DFT results

compound & symmetry & system & theory & remark & conduction-band effective mass [m₀] & measured \\
\hline
PbSrZr$_2$O$_6$ & Cmmm, orthorhombic & - & MS2 & doubtful & 0.87 & - \\
MgZn$_5$O$_6$ & P31m, trigonal & -2.25% (0001) biaxial strain, out-of-plane dimension fixed & optB88-vdW & - & 0.20 & - \\
HfZr$_3$S$_8$ & I$\bar{4}$2m, tetragonal & - & DFT (PBE) & - & 0.28 & - \\
RbInS$_2$ & I$\bar{4}$2d, tetragonal & pressurized to 1.5 GPa & DFT-LDA & - & 0.29 & - \\
In$_3$BP$_4$ & P$\bar{4}$3m, cubic & pressurized to 1.5 GPa & GLLB-SC & - & 0.28 & - \\
zinc-blende GaP & - & - & revPBE & - & 0.32 & electron mass 0.25 m_e (n-type, cyclotron mass, B along [100], pulsed-field cyclotron resonance) \\
Ta2O5 & Pbam & +2.4% biaxial strain in the (010) plane & DFT (r2SCAN) & - & 0.70 & - \\
MgGeO$_3$ & C2/m, monoclinic & (001) in-plane biaxial strain of +1.5% & DFT (PBEsol) & - & 0.31 & - \\